Calculated properties

compound & space group & case & theory & remark & A$_{iso}$(⁶⁹Ga) [MHz] & ⁶⁹Ga anisotropic hyperfine parameter b (A∥ = a + 2b) [MHz] \\
\hline
wurtzite gallium(III) nitride & P6$_{3}$mc & F$_{i}$–As$_{N}$ pair, charge 0, spin 1/2, about Cs symmetry, nucleus: Ga with 3 N at 1.93 to 1.94 Å and 1 As at 2.30 Å, 2.3 Å from the atom with the most spin, mean of 2 alike & PBEsol on HSE06 geometries & this charge is never the stable one; the isotropic part lacks core polarization & -6.84 & 2.03 \\
beta-gallia & C2/m & K$_{Ga}$ defect, charge -1, spin 1/2, on the Ga site with 6 O at a mean 2.00 Å, about C1 symmetry, nucleus: Ga with 6 O at 1.94 to 2.08 Å, 4.13 Å from the atom with the most spin & r²SCAN on HSE06 geometries & this charge is never the stable one; the isotropic part lacks core polarization; in a test radical the isotropic part was over 25% off the all-electron value & -16.5 & 1.22 \\